Simulation summary

HSE06 hybrid DFT run on RbPbScBr6 (P-31c) finished: computed lowest direct bandgap = 4.29 eV, computed electronic band gap Eg with SOC included = 3.87 eV, computed smallest same-k valence-to-conduction gap with SOC = 3.87 eV
HSE06 hybrid DFT run on AuAt (C2/m, no. 12) finished: computed lowest direct bandgap = 1.47 eV, computed electronic band gap Eg with SOC included = 0.92 eV, computed smallest same-k valence-to-conduction gap with SOC = 1.36 eV
HSE06 hybrid DFT run on Cs3Ac3PaS8 (R-3m, no. 166) finished: computed lowest direct bandgap = 1.96 eV
HSE06 hybrid DFT run on C20H20N2NiO10 (P-1, no. 2) finished: computed lowest direct bandgap = 3.66 eV